| Compound | System | Functional | Remark | Shortest bond length In-P [Å] | Longest bond length In-P [Å] | Bond length In-Cl (to the adsorbate) [Å] |
|---|---|---|---|---|---|---|
| bare InP(110) | surface In atom (bonded to 3 P, and to Cl of the adsorbate; 0.3 Å below the adsorbate-free surface's top heavy atom) beside reacted HCl (split into Cl (on In) and H (on P)), coverage 0.68 per nm² | r²SCAN+rVV10 | other products may be lower | 2.56 | 2.58 | 2.42 |